Calculated properties

Crystal; Space group; Method; Result
PON; I212121; derived from diffusion Monte Carlo on cohesion (with LDA's fixed nodes) and from the RPA on formation and cohesion (on r2SCAN's orbitals); RPA underestimation of the cohesive energy 0.26 eV per atom
InGa3N4; Cm; DFT-r2SCAN; "calculated density 6.41 g/cm3; energy relative to competing phases 24 meV atom⁻¹; atomization energy per atom 4.25 eV per atom"
Y2PtO5; P21/c; DFT-r2SCAN; "calculated density 7.44 g/cm3; energy relative to competing phases 76 meV atom⁻¹; atomization energy per atom 6.19 eV per atom"
Ni3BiS; Pmma; r2SCAN+rVV10; net magnetization 0.00 μB/atom